DFT results

With PET-OMat-S (machine-learned potential), we obtain for Y₃As₂Bi in P3̄m1 (+0.8% (0001) biaxial strain) a volume of 27.1 Å³ per atom.
Calculations on BiScS₃ in R3c (-0.8% [11̄00] uniaxial strain) with DFT-PBEsol yield an energy relative to the unstrained cell of 0.288 meV/atom and a uniaxial stress, positive in tension of -0.494 GPa.